When a tetragonal ordered Sn₀.₇₅Ge₀.₂₅(1 1 1) slab [P4̄m2] is calculated with DFT-r2SCAN, the work function is 4.36 eV. When a tetragonal Ni₄CaP₃(1 0 2) slab [P4/mmm] (spin-paired calculation) is calculated with DFT-r2SCAN, the work function is 3.97 eV. We ran DFT-r2SCAN on a MnP-type iron(III) phosphide(2 1 0) slab and found that its work function is 4.88 eV. When an orthorhombic CuSbSe(0 0 1) slab [Pbcn] is calculated with DFT-r2SCAN, the work function is 4.85 eV. When an orthorhombic Fe₅Mn₃(1 1 1) slab [Cmmm] is calculated with DFT-r2SCAN, the work function is 4.08 eV. When an orthorhombic Sn₃Se₄(1 1 0) slab [Cmmm] is calculated with r2SCAN+rVV10, the work function is 4.47 eV. We ran DFT-r2SCAN on the (02-21) surface of Zr2IrAl3 [R-3m] and found that its work function is 4.02 eV. When a monoclinic Al₅Mn(0 1 0) slab [C2/m] is calculated with DFT-r2SCAN, the work function is 4.04 eV. When a bcc elemental iron(1 1 0) slab [Im3̄m] is calculated with DFT-r2SCAN, the work function is 4.87 eV. When it is measured, the work function is 5 eV (single crystal, (110) face, clean surface). When the (130) surface of Ta3NiB3 [Cmcm] (no spin) is calculated with DFT-r2SCAN, the work function is 4.53 eV. We ran r2SCAN+rVV10 on a monoclinic NdCBr(0 0 1) slab [C2/m] and found that its work function is 4.74 eV. When an orthorhombic Zr₂S(0 1 0) slab [Pnnm] is calculated with DFT-PBEsol, the work function is 3.60 eV. We ran DFT-r2SCAN on the (11-23) surface of Rh2Pb3 [R-3c] and found that its work function is 4.00 eV. We ran DFT-r2SCAN on the (101) surface of Ir3Si [I4/mcm] and found that its work function is 5.09 eV. We ran DFT-r2SCAN on an orthorhombic Co₃FeGe(1 5 1) slab [Cmcm] and found that its work function is 4.73 eV. We ran DFT-r2SCAN on a L10 NiCo(1 0 1) slab [P4/mmm] and found that its work function is 5.00 eV. When a L12 PtNi₃(1 1 0) slab is calculated with DFT-r2SCAN, the work function is 4.58 eV. We ran DFT-r2SCAN on a tetragonal Al₂CoMn(1 1 2) slab [I4/mmm] and found that its work function is 4.62 eV. We ran DFT-r2SCAN on a rhombohedral ZnRu₅Si₄(112̄0) slab [R3̄m] and found that its work function is 4.82 eV. When the (11-22) surface of Hf5AgBi3 [P63/mcm] is calculated with DFT-r2SCAN, the work function is 3.84 eV. When the (221) surface of ZrZn2Sn [P4/mmm] is calculated with DFT-r2SCAN, the work function is 4.12 eV. We ran DFT-r2SCAN on a cubic Ga₄Mn(1 1 0) slab [Im3̄m] and found that its work function is 3.90 eV. When a cubic CoMn(3 1 0) slab [Pm3̄m] is calculated with DFT-r2SCAN, the work function is 3.97 eV. When the (10-10) surface of Ca2Pt6Si3 [P-62m] is calculated with DFT-r2SCAN, the work function is 4.63 eV.